When TiMoC (titanium molybdenum carbide) in P3m1, trigonal is calculated with SevenNet-0 (machine-learned potential), the elastic stiffness coefficient c44 is 82.37 GPa, the isotropic Poisson ratio (VRH) is 0.304, the speed of sound (longitudinal, polycrystalline) is 6.943 km/s, the transverse sound velocity vt of the polycrystalline aggregate is 3.682 km/s and the θD from the mean sound velocity is 523.3 K.